orthorhombic ordered W₀.₅Mo₀.₅O₃ (space group Cmmm, #65) by PBEsol → enthalpy of formation -2.07 eV/atom
rhombohedral intermetallic SrZrPt₂Bi₂ (space group R3m, #160) by r2SCAN+rVV10 (remark: doubtful: it includes the strain energy of another functional's geometry) → enthalpy of formation -0.87 eV/atom
ScNbB4 (space group P6/mmm) by LDA → enthalpy of formation -0.98 eV/atom
trigonal Al₃NPAs (space group P3m1, #156) by revTPSS (remark: doubtful: it includes the strain energy of another functional's geometry) → enthalpy of formation -0.48 eV/atom